the TiAl3-type Pd₃In (101) surface (terminated by a half-occupied layer of Pd, with Pd and In beneath) was studied in r2SCAN, where its isotropic surface stress f (tensile positive) equals 1.2 N/m.

Within r²SCAN+rVV10, Ba₂Al in I4/mmm is found to have a calculated band gap of the monolayer of 0.00 eV.

An electron trapped by its own lattice distortion in NaErO₂ in C2/c was studied in r2SCAN (remark: no self-trapped carrier was found), where its self-trapping energy EST equals 0.00 eV.

Within r²SCAN+rVV10 with HSE06 band edges, Eu on Na's site in Na3Tm2InSe6 in C2/m (site 4g at 0 0.33 0) (remark: further charges may be stable) is found to have a 0–0 transition energy for electron capture starting from charge state +2 of 1.63 eV, a lattice relaxation energy for electron capture by the +2 charge state of 0.16 eV, an emission maximum assuming radiative electron capture by a center of charge +2 of 1.47 eV and an emission linewidth at 300 K for electron capture by the +2 charge state of 0.22 eV.

O on Bi's site in Ba2CaBi2 in Cmc21 (site 4a at 0 0.18 0.74, in the growth that favours it most) was studied in r²SCAN+rVV10 with HSE06 band edges, where its defect formation energy at mid-gap equals 1.91 eV.

An As dopant on a Se site in AgAuTeSe₃ in P2₁/m (on the 2e position, fractional coordinates 0.4, 0.25, 0.35) was studied in r²SCAN+rVV10 with HSE06 band edges, where its transition level ε(0/1-) measured from the VBM equals 0.02 eV and its transition level ε(0/1-) measured down from the CBM equals 0.21 eV.

Within r²SCAN with HSE06 band edges, Mg on Si's site in olivine-type Mg2SiS4 in Pnma (remark: further charges may be stable) is found to have a 0–0 transition energy for electron capture starting from charge state -1 of 2.62 eV, a lattice relaxation energy for electron capture by the -1 charge state of 0.56 eV, an average phonon energy for electron capture in charge state -1 of 34 meV, a lower bound on the HR factor for electron capture at charge -1 of 16.4, a classical barrier for nonradiative electron capture in the -1 charge state of 1.88 eV and an emission maximum assuming radiative electron capture by a center of charge -1 of 2.06 eV.

Ga on In's site next to N on O's site in bixbyite In2O3 in Ia-3 was studied in HSE06, where its transition level ε(3+/2+) measured from the VBM equals 1.21 eV, its transition level ε(3+/2+) measured down from the CBM equals 1.39 eV, its transition level ε(2+/1+) measured from the VBM equals 1.93 eV, its transition level ε(2+/1+) measured down from the CBM equals 0.68 eV, its transition level ε(1+/0) measured from the VBM equals 1.95 eV and its transition level ε(1+/0) measured down from the CBM equals 0.66 eV.